PBEsol predicts that palladium(II) selenate in C2/c (remark: doubtful) has an E$_{form}$ of -0.55 eV atom⁻¹.